Relaxed structures from a DFT study of randomly placed Sn atoms on Ta sites in Ta (Im-3m); 3.0 per 100 lattice sites

They can include metastable forms, forms that only their symmetry keeps from distorting, and reference structures, such as a clean host or a free molecule. Many lattices were held, and may come from another functional. Learned potentials proposed many of the starting structures, and made any amorphous part.

A periodic cell (6 Sn and 194 Ta atoms), relaxed in PBEsol with the lattice free:
200
Lattice="-3.2794 -6.556 -13.1119 3.2676 -13.1141 6.5599 -14.7631 -1.6516 4.9247" pbc="T T T"
Ta -4.93 -8.191 -11.451
Ta -6.571 -9.84 -9.825
Ta -3.291 -9.842 -9.831
Ta -6.567 -6.56 -9.835
Ta -3.286 -6.561 -9.828
Ta -1.646 -14.756 -8.187
Ta -8.207 -11.487 -8.181
Ta -4.929 -11.476 -8.198
Ta -1.641 -11.472 -8.167
Ta -11.469 -8.151 -8.179
Ta -8.207 -8.199 -8.193
Ta -4.911 -8.184 -8.206
Ta -1.639 -8.194 -8.186
Ta -4.931 -4.918 -8.187
Ta -14.802 -8.147 -8.144
Ta -6.578 -16.393 -6.553
Ta -9.875 -13.188 -6.577
Ta -6.525 -13.168 -6.603
Ta -9.902 -9.793 -6.614
Ta -6.517 -9.788 -6.6
Ta -13.123 -6.567 -6.554
Ta -3.281 -6.555 -6.555
Ta -3.272 -16.394 -6.544
Ta -13.116 -13.14 -6.522
Ta -3.295 -13.113 -6.546
Ta -16.419 -9.84 -6.528
Ta -13.109 -9.843 -6.517
Ta -3.295 -9.84 -6.542
Ta -9.827 -6.557 -6.544
Ta -6.567 -6.569 -6.547
Ta -8.204 -18.038 -4.902
Ta -4.911 -18.021 -4.917
Ta -1.641 -18.038 -4.918
Ta -14.775 -14.771 -4.904
Ta -11.485 -14.777 -4.895
Ta -8.208 -14.757 -4.9
Ta -4.922 -14.767 -4.912
Ta -1.662 -14.745 -4.911
Ta -14.776 -11.484 -4.907
Ta -11.49 -11.48 -4.919
Sn -8.208 -11.471 -4.915
Ta -4.923 -11.48 -4.923
Ta -1.63 -11.475 -4.913
Ta -14.765 -8.199 -4.914
Ta -11.496 -8.201 -4.918
Ta -8.196 -8.202 -4.913
Ta -4.92 -8.193 -4.915
Ta -1.67 -8.219 -4.934
Ta -8.211 -4.921 -4.917
Ta -4.92 -4.915 -4.911
Ta -1.639 -4.912 -4.918
Ta -13.145 -16.406 -3.276
Ta -9.838 -16.4 -3.289
Ta -6.567 -16.397 -3.287
Ta -3.284 -16.39 -3.28
Ta -0.007 -16.388 -3.278
Ta -13.146 -13.109 -3.28
Ta -3.294 -13.113 -3.264
Ta -0.005 -13.11 -3.278
Ta -13.118 -9.852 -3.261
Ta -3.295 -9.848 -3.272
Ta -16.421 -6.588 -3.254
Ta -13.122 -6.566 -3.287
Ta -9.817 -6.592 -3.263
Ta -6.571 -6.56 -3.286
Ta -3.283 -6.551 -3.275
Ta -6.56 -3.277 -3.272
Ta -3.27 -3.283 -3.28
Ta -9.875 -19.64 -3.239
Ta -6.506 -19.644 -3.238
Ta -9.896 -13.169 -3.225
Ta -6.499 -13.144 -3.24
Ta -9.906 -9.798 -3.231
Ta -6.512 -9.805 -3.213
Ta -11.546 -18.09 -1.665
Ta -8.163 -18.09 -1.682
Ta -1.636 -14.768 -1.652
Ta -11.548 -14.737 -1.659
Ta -8.182 -14.739 -1.699
Ta -1.633 -8.188 -1.654
Ta -11.498 -4.935 -1.652
Ta -4.922 -4.941 -1.662
Ta -14.764 -18.049 -1.628
Ta -4.914 -18.01 -1.615
Ta -14.762 -14.766 -1.624
Ta -4.917 -14.781 -1.623
Ta -14.768 -11.487 -1.634
Ta -11.489 -11.492 -1.627
Ta -8.215 -11.487 -1.629
Ta -4.918 -11.479 -1.632
Ta -1.644 -11.478 -1.643
Ta -14.755 -8.206 -1.628
Ta -11.504 -8.191 -1.604
Ta -8.222 -8.183 -1.648
Ta -4.913 -8.177 -1.617
Ta -14.757 -4.924 -1.631
Ta -8.196 -4.921 -1.626
Ta -1.649 -4.916 -1.633
Ta -1.651 -1.64 -1.644
Ta -13.156 -19.673 0.03
Ta -13.132 -16.404 0.006
Sn -9.847 -16.408 0.023
Ta -6.566 -16.393 0.017
Ta -3.285 -16.388 0.012
Ta -0.012 -16.392 0.01
Ta -6.626 -13.158 -0.048
Ta -3.238 -13.159 -0.04
Ta -13.135 -13.118 0.006
Ta -9.841 -13.109 0.005
Ta -0.012 -13.113 0.006
Ta -13.129 -9.853 0.006
Ta -9.823 -9.853 -0.014
Ta -6.623 -9.789 -0.046
Ta -3.24 -9.793 -0.047
Ta -0.002 -9.834 -0.003
Ta -13.144 -6.586 -0.012
Ta -9.842 -6.554 0.001
Ta -6.553 -6.568 0.004
Ta -3.285 -6.561 0.01
Ta -0.056 -6.608 0.049
Ta -9.846 -3.292 -0.044
Ta -6.518 -3.347 -0.031
Ta -3.28 -3.283 0.002
Ta -0.046 -3.237 0.05
Ta -11.48 -4.912 1.51
Ta -4.94 -14.766 1.632
Ta -1.645 -14.759 1.648
Ta 1.613 -14.734 1.624
Ta -11.504 -11.483 1.645
Sn -4.933 -11.473 1.639
Ta -1.642 -11.479 1.638
Ta -14.825 -8.261 1.602
Ta -11.434 -8.248 1.596
Ta -4.935 -8.195 1.64
Ta -8.182 -4.964 1.624
Ta -14.806 -4.875 1.597
Ta -4.931 -4.911 1.637
Ta -1.653 -4.917 1.649
Sn -8.121 -1.567 1.571
Ta -4.909 -1.636 1.631
Ta -11.541 -18.094 1.705
Ta -8.161 -18.087 1.705
Ta -11.537 -14.709 1.696
Ta -8.153 -14.711 1.691
Ta -14.766 -11.483 1.65
Ta -8.215 -11.483 1.65
Ta -8.221 -8.188 1.653
Ta -1.665 -8.208 1.657
Ta -13.135 -16.401 3.293
Ta -9.859 -16.396 3.284
Ta -6.564 -16.389 3.286
Ta -3.252 -13.167 3.335
Ta -13.149 -13.117 3.303
Ta -9.843 -13.118 3.277
Ta -0.009 -13.119 3.271
Ta -13.13 -9.853 3.28
Ta -9.846 -9.857 3.283
Ta -6.624 -9.788 3.327
Ta -3.245 -9.783 3.321
Ta -0.01 -9.835 3.281
Sn -13.127 -6.568 3.27
Ta -6.555 -6.561 3.286
Ta -3.298 -6.559 3.287
Ta 0 -6.554 3.269
Ta -9.879 -6.547 3.29
Ta -13.112 -3.311 3.296
Ta -6.522 -3.321 3.323
Ta -6.597 -13.146 3.354
Sn -9.93 -3.369 3.369
Ta -11.489 -14.763 4.905
Ta -8.231 -14.776 4.937
Ta -4.923 -14.757 4.921
Ta -1.624 -14.775 4.927
Ta -11.496 -11.48 4.924
Ta -8.235 -11.461 4.912
Ta -4.93 -11.471 4.916
Ta 1.641 -11.484 4.92
Ta -1.616 -11.448 4.899
Ta -8.252 -8.195 4.924
Ta -4.935 -8.207 4.918
Ta -1.608 -8.196 4.923
Ta -14.752 -1.668 4.922
Ta -11.448 -8.248 4.969
Ta -8.16 -4.97 4.963
Ta -11.532 -4.969 5.098
Ta -6.626 -13.074 6.514
Ta -3.214 -13.027 6.465
Ta -6.569 -9.849 6.546
Ta -9.852 -16.39 6.569
Ta -13.105 -13.134 6.568
Ta -9.863 -13.104 6.552
Ta 0 -13.114 6.56
Ta -13.129 -9.856 6.565
Ta -9.837 -9.866 6.594
Ta -13.16 -6.598 6.604
Ta -11.484 -14.781 8.214
Ta -8.25 -14.741 8.175
Ta -11.493 -11.494 8.208
Ta -8.214 -11.49 8.208
Ta -9.869 -13.135 9.828

A periodic cell (6 Sn and 194 Ta atoms), relaxed in PBEsol with the lattice free:
200
Lattice="0.0054 -6.5596 -13.1145 -13.1217 -6.5552 3.2818 -6.5658 13.1238 -6.5568" pbc="T T T"
Ta -8.239 4.88 -18.079
Ta -13.152 0.031 -16.363
Ta -9.837 0.019 -16.374
Ta -6.592 0.071 -16.413
Ta -13.12 3.291 -16.386
Ta -9.847 3.288 -16.381
Ta -6.563 3.263 -16.385
Sn -6.559 6.564 -16.366
Ta -18.02 -1.66 -14.766
Ta -8.211 -1.641 -14.756
Sn -4.919 -1.644 -14.768
Ta -17.998 1.699 -14.799
Ta -8.21 1.658 -14.758
Ta -4.913 1.659 -14.755
Ta -14.779 -1.629 -14.739
Ta -11.475 -1.614 -14.728
Ta -14.778 1.65 -14.741
Ta -11.482 1.654 -14.747
Ta -11.474 4.924 -14.747
Ta -8.254 4.874 -14.699
Ta -3.279 -6.551 -13.113
Ta -16.401 -3.28 -13.117
Ta -13.123 -3.276 -13.121
Ta -9.829 -3.28 -13.111
Ta -6.61 -3.332 -13.078
Ta -3.245 -3.311 -13.095
Ta -16.395 0.01 -13.103
Ta -13.129 0.035 -13.121
Ta -9.836 0.007 -13.111
Ta -3.221 0.043 -13.075
Ta -6.593 0.065 -13.084
Ta -16.404 3.296 -13.103
Ta -13.124 3.293 -13.108
Ta -9.852 3.262 -13.087
Ta -6.558 3.281 -13.104
Ta -9.842 6.566 -13.117
Ta -6.567 6.562 -13.112
Ta -6.562 9.839 -13.115
Ta -14.747 -8.2 -11.475
Ta -11.469 -8.186 -11.476
Ta -8.2 -8.191 -11.472
Ta -4.905 -8.197 -11.471
Ta -11.529 -4.966 -11.533
Ta -8.167 -4.987 -11.512
Ta -14.748 -4.909 -11.47
Ta -4.916 -4.93 -11.469
Ta -1.662 -4.898 -11.499
Ta -4.904 -1.659 -11.496
Ta -14.764 -1.625 -11.466
Ta -11.55 -1.616 -11.535
Ta -8.149 -1.61 -11.529
Ta -14.77 1.65 -11.472
Ta -11.482 1.637 -11.459
Ta -8.203 1.646 -11.457
Ta -4.905 1.645 -11.476
Ta -14.771 4.925 -11.468
Ta -11.496 4.944 -11.471
Ta -8.194 4.925 -11.469
Ta -4.917 4.925 -11.516
Ta -8.198 8.201 -11.48
Ta -17.981 -1.67 -11.421
Ta -17.991 1.701 -11.416
Ta -6.473 -0.079 -9.925
Ta -9.899 -0.026 -9.874
Ta -9.859 3.317 -9.867
Ta -6.51 3.339 -9.865
Ta -13.152 6.596 -9.853
Ta -13.126 -9.834 -9.838
Ta -9.825 -9.829 -9.849
Ta -13.126 -6.561 -9.846
Ta -9.841 -6.565 -9.835
Ta -6.56 -6.558 -9.834
Ta -3.285 -6.565 -9.831
Ta -16.388 -3.302 -9.821
Ta -13.129 -3.279 -9.84
Sn -9.841 -3.283 -9.846
Ta -6.547 -3.28 -9.844
Ta -3.265 -3.285 -9.844
Ta -16.392 0.016 -9.815
Ta -13.13 -0.001 -9.836
Ta -3.274 0.002 -9.847
Ta -16.383 3.307 -9.801
Ta -13.119 3.283 -9.821
Ta -3.287 3.291 -9.827
Ta -9.842 6.556 -9.829
Ta -6.541 6.569 -9.831
Ta -6.558 9.837 -9.828
Sn -8.122 1.567 -8.262
Ta -11.501 4.983 -8.264
Ta -14.747 -8.205 -8.193
Ta -11.48 -8.195 -8.195
Ta -8.203 -8.182 -8.194
Ta -8.153 -4.971 -8.156
Ta -14.736 -4.901 -8.181
Ta -4.913 -4.92 -8.205
Ta -14.754 -1.637 -8.191
Ta -11.5 -1.607 -8.174
Ta -8.139 -1.617 -8.157
Ta -4.917 -1.648 -8.195
Ta -1.635 -1.646 -8.205
Ta -18.05 1.645 -8.195
Ta -11.505 1.611 -8.221
Ta -4.912 1.635 -8.204
Ta -14.756 1.655 -8.188
Ta -18.065 4.948 -8.207
Ta -14.757 4.93 -8.193
Ta -4.925 4.922 -8.203
Ta -8.169 4.967 -8.221
Ta -11.479 8.203 -8.187
Ta -8.213 8.198 -8.189
Ta -4.938 8.201 -8.198
Ta -11.532 -4.968 -8.149
Ta -1.69 -4.871 -8.145
Ta -13.115 -9.825 -6.556
Ta -9.839 -6.553 -6.558
Ta -13.125 -3.275 -6.554
Ta -9.828 -3.276 -6.557
Ta -6.555 -3.272 -6.567
Ta -16.443 -0.041 -6.595
Ta -13.092 -0.013 -6.578
Ta -3.288 -0.003 -6.57
Ta -16.463 3.331 -6.591
Ta -13.087 3.349 -6.593
Ta -3.285 3.277 -6.557
Ta -13.139 6.575 -6.555
Ta -9.855 9.839 -6.572
Ta -6.556 9.841 -6.563
Ta -13.137 -6.566 -6.538
Ta -6.536 -6.575 -6.539
Ta -3.292 -3.265 -6.542
Ta -9.878 -0.022 -6.528
Ta -6.501 -0.02 -6.49
Ta -6.523 3.317 -6.52
Sn -9.921 3.371 -6.486
Ta -16.404 6.565 -6.55
Ta -9.848 6.577 -6.545
Ta -6.553 6.557 -6.55
Ta -11.471 -8.203 -4.918
Ta -14.756 -4.928 -4.915
Ta -11.478 -4.911 -4.932
Ta -8.2 -4.905 -4.931
Ta -4.915 -4.916 -4.919
Ta -4.894 -1.664 -4.903
Ta -14.768 -1.648 -4.917
Ta -11.487 -1.648 -4.911
Ta -8.204 -1.634 -4.926
Ta -1.636 -1.641 -4.91
Sn -14.763 1.648 -4.91
Ta -11.512 1.591 -4.867
Ta -8.185 1.613 -4.908
Ta -4.928 1.637 -4.925
Ta -18.046 4.929 -4.91
Ta -14.766 4.941 -4.92
Ta -4.937 4.916 -4.89
Ta -8.152 4.969 -4.871
Ta -14.771 8.23 -4.918
Ta -11.485 8.206 -4.907
Ta -8.223 8.227 -4.93
Ta -4.93 8.218 -4.919
Ta -11.56 5.014 -4.827
Ta -13.119 -6.552 -3.274
Ta -9.834 -6.558 -3.277
Ta -13.124 -3.272 -3.287
Ta -9.84 -3.279 -3.274
Ta -6.567 -3.276 -3.28
Ta -3.267 -3.275 -3.281
Ta -9.85 0.004 -3.289
Ta -6.56 -0.011 -3.274
Ta -3.281 0.013 -3.276
Ta -6.625 3.236 -3.345
Ta -3.225 3.219 -3.325
Ta -16.445 3.318 -3.252
Ta -9.854 3.293 -3.282
Ta -16.414 6.565 -3.282
Ta -13.098 -0.063 -3.223
Ta -16.462 -0.045 -3.222
Ta -13.096 3.335 -3.221
Ta -14.749 -4.937 -1.654
Ta -8.209 -1.631 -1.65
Ta -11.482 -4.913 -1.634
Ta -8.202 -4.913 -1.637
Ta -11.459 -1.659 -1.627
Ta -14.762 -1.644 -1.641
Ta -4.931 -1.643 -1.641
Ta -1.633 -1.643 -1.631
Ta -11.48 1.645 -1.638
Ta -8.223 1.645 -1.641
Ta -4.918 1.632 -1.643
Ta -1.635 1.633 -1.636
Ta -14.757 1.662 -1.65
Ta -16.35 0.056 -0.058
Ta -13.12 -6.555 -0.001
Ta -13.13 -3.276 0.009
Ta -9.848 -3.279 0.001
Ta -6.564 -3.27 0.007
Ta -13.144 -0.01 -0.023
Ta -9.846 0.004 -0.01
Ta -6.544 -0.008 -0.03
Ta -11.488 -4.914 1.651
Ta -13.119 -6.557 3.265

A periodic cell (6 Sn and 194 Ta atoms), relaxed in PBEsol with the lattice free:
200
Lattice="0.0012 -6.5513 13.1166 0.0005 -13.128 -6.5709 16.3949 -0.001 0.0009" pbc="T T T"
Ta 9.826 -13.119 -6.55
Ta 1.636 -11.476 -4.924
Ta 4.891 -11.454 -4.948
Ta 8.204 -11.488 -4.923
Ta 11.486 -11.473 -4.934
Ta 14.756 -11.487 -4.912
Ta 0.007 -13.13 -3.287
Ta 9.86 -13.076 -3.323
Ta 13.108 -13.127 -3.285
Ta 6.561 -13.008 -3.307
Ta 3.269 -9.858 -3.289
Ta 6.553 -9.851 -3.287
Ta 0.003 -9.843 -3.289
Ta 9.83 -9.841 -3.291
Ta 13.112 -9.843 -3.287
Ta 9.873 -6.605 -3.259
Ta 3.241 -13.091 -3.241
Ta 6.521 -6.614 -3.232
Ta 1.627 -14.763 -1.654
Ta 4.935 -14.757 -1.662
Ta 14.755 -14.769 -1.656
Ta 11.476 -11.493 -1.652
Ta 14.762 -11.495 -1.657
Ta 8.187 -8.188 -1.652
Ta 14.764 -8.199 -1.656
Sn 8.127 -14.688 -1.584
Ta 11.51 -14.738 -1.626
Ta 1.622 -11.461 -1.63
Ta 4.906 -11.466 -1.65
Ta 8.204 -11.458 -1.624
Ta 4.936 -8.261 -1.58
Ta 1.59 -8.25 -1.6
Ta 11.484 -8.216 -1.64
Ta 8.174 -4.966 -1.627
Ta 11.522 -4.978 -1.593
Ta 1.578 -4.892 -1.62
Ta 4.966 -4.876 -1.611
Ta 14.762 -4.915 -1.648
Ta 3.233 -3.329 -0.052
Ta 0.001 -16.395 -0.018
Ta 3.283 -13.134 -0.02
Ta 9.899 -13.087 0.038
Ta 13.119 -13.112 0.004
Ta 16.394 -13.134 -0.017
Ta 6.58 -9.859 0.017
Ta 9.833 -9.853 -0.008
Ta 16.38 -9.862 0.015
Ta 3.276 -9.837 -0.002
Ta 13.108 -9.844 -0.015
Ta 0.001 -6.556 0.002
Ta 6.531 -6.589 -0.01
Ta 9.837 -6.576 -0.02
Ta 13.166 -6.611 -0.013
Ta 3.273 -6.542 0.01
Ta 6.615 -3.305 -0.028
Ta 9.846 -3.276 0.005
Ta 13.135 -3.282 -0.001
Ta 16.39 -3.261 0.018
Ta 0.018 -0.008 0.003
Ta 6.47 -13.04 0.07
Ta 11.56 -5.006 1.54
Ta 1.637 -14.761 1.626
Ta 4.915 -14.764 1.642
Ta 8.193 -14.761 1.634
Ta 11.478 -14.768 1.618
Ta 14.752 -14.77 1.623
Ta 1.64 -11.487 1.631
Ta 8.197 -11.477 1.632
Ta 14.762 -11.492 1.631
Ta 1.637 -8.2 1.632
Ta 4.925 -8.206 1.637
Ta 8.207 -8.194 1.64
Ta 11.469 -8.208 1.64
Ta 14.759 -8.202 1.639
Ta 8.156 -4.962 1.593
Ta 1.641 -4.921 1.637
Ta 4.915 -4.93 1.622
Ta 14.765 -4.919 1.639
Ta 1.645 -1.635 1.644
Sn 4.915 -1.644 1.647
Ta 8.167 -1.603 1.608
Ta 11.527 -1.586 1.604
Ta 14.746 -1.642 1.649
Ta 4.883 -11.456 1.666
Ta 11.492 -11.465 1.659
Ta 6.56 -16.405 3.25
Sn 9.907 -3.354 3.193
Ta 0.008 -16.402 3.263
Ta 3.275 -16.402 3.257
Ta 9.827 -16.383 3.261
Ta 13.121 -16.393 3.26
Ta 3.27 -13.125 3.254
Ta 6.56 -13.126 3.268
Ta 9.843 -13.121 3.271
Ta 13.107 -13.122 3.273
Ta 16.389 -13.122 3.27
Ta 9.832 -9.861 3.282
Ta 13.12 -9.851 3.28
Ta 0.008 -9.839 3.278
Ta 3.269 -9.84 3.278
Ta 6.559 -9.834 3.288
Ta 0.002 -6.558 3.269
Ta 9.851 -6.57 3.262
Ta 13.12 -6.569 3.278
Ta 3.279 -6.546 3.289
Ta 6.569 -6.547 3.272
Ta 6.573 -3.379 3.304
Ta 0.027 -3.278 3.28
Ta 3.231 -3.316 3.329
Ta 13.125 -3.283 3.272
Ta 1.629 -18.025 4.882
Ta 4.921 -18.042 4.894
Ta 8.218 -18.029 4.884
Ta 11.466 -18.041 4.904
Ta 14.768 -18.039 4.906
Ta 1.635 -14.756 4.919
Ta 4.886 -14.785 4.885
Ta 8.197 -14.769 4.91
Ta 11.495 -14.779 4.886
Ta 14.762 -14.747 4.911
Ta 1.642 -11.485 4.923
Ta 4.911 -11.481 4.915
Ta 8.194 -11.485 4.902
Ta 11.473 -11.477 4.92
Ta 14.753 -11.482 4.92
Ta 1.642 -8.199 4.913
Ta 4.898 -8.18 4.892
Ta 8.206 -8.197 4.916
Ta 11.492 -8.181 4.908
Ta 14.762 -8.209 4.918
Ta 1.628 -4.928 4.929
Ta 4.934 -4.921 4.918
Ta 14.745 -4.911 4.911
Ta 8.204 -4.967 4.961
Ta 11.514 -4.953 4.973
Ta 3.221 -19.647 6.49
Ta 6.563 -19.604 6.518
Ta 6.582 -16.417 6.529
Ta 16.378 -16.415 6.533
Ta 6.486 -13.204 6.467
Ta 9.898 -13.159 6.507
Ta 3.278 -13.112 6.547
Ta 13.117 -13.131 6.539
Ta 6.546 -9.765 6.499
Ta 9.871 -9.807 6.517
Ta 16.374 -9.827 6.54
Ta 3.289 -3.272 6.54
Ta 13.167 -19.633 6.557
Ta 3.275 -16.409 6.55
Ta 9.835 -16.383 6.55
Ta 13.109 -16.389 6.56
Ta 16.386 -13.111 6.558
Ta 3.286 -9.838 6.559
Ta 13.112 -9.842 6.561
Ta 0.005 -6.558 6.555
Ta 3.282 -6.562 6.557
Ta 6.534 -6.559 6.561
Ta 9.838 -6.557 6.556
Ta 13.153 -6.556 6.556
Ta 6.517 -3.339 6.592
Ta 9.871 -3.303 6.604
Ta 13.112 -3.276 6.556
Ta 1.589 -14.807 8.139
Ta 4.948 -14.796 8.146
Sn 8.128 -11.55 8.121
Ta 1.582 -11.429 8.148
Ta 4.952 -11.439 8.127
Ta 11.515 -8.158 8.14
Ta 8.182 -14.765 8.185
Ta 14.765 -14.751 8.197
Ta 11.473 -14.749 8.197
Ta 11.51 -11.504 8.169
Ta 14.761 -11.474 8.2
Ta 1.646 -8.213 8.203
Ta 4.934 -8.204 8.186
Ta 8.179 -8.159 8.174
Ta 14.744 -8.196 8.203
Ta 1.642 -4.916 8.191
Ta 4.902 -4.939 8.215
Ta 8.203 -4.922 8.197
Ta 11.491 -4.935 8.204
Ta 14.76 -4.907 8.192
Sn 3.284 -13.115 9.828
Ta 13.097 -13.117 9.827
Ta 16.386 -13.115 9.828
Ta 0.012 -9.828 9.829
Ta 3.281 -9.833 9.835
Ta 13.124 -9.828 9.844
Ta 3.28 -6.553 9.832
Ta 6.567 -6.566 9.841
Ta 9.851 -6.552 9.849
Ta 16.394 -6.56 9.836
Ta 13.12 -6.546 9.835
Ta 6.53 -9.804 9.868
Sn 9.918 -9.758 9.919
Ta 1.64 -8.209 11.462
Ta 4.916 -8.192 11.48
Ta 8.149 -8.159 11.525
Ta 14.761 -8.197 11.47
Ta 11.56 -8.104 11.578
